Computed values

[PBEsol on HSE06 geometries] monoclinic zirconium(IV) oxide, nearest-neighbor Si(Zr)–Cl(O) pair, charge 0, spin 1/2, on the O site with 3 Zr at a mean 2.09 Å, about C1 symmetry, nucleus: Cl with 1 Si at 2.35 Å, 2 Zr at 2.54 Å and 1 O at 2.70 Å, part of the defect, 2.54 Å from the atom with the most spin (remark: this charge is never the stable one; the isotropic part lacks core polarization; in a test radical the isotropic part was over 25% off the all-electron value): ³⁵Cl isotropic hyperfine coupling constant = 0.02 MHz, b(³⁵Cl) (with A∥ = a + 2b) = 0.61 MHz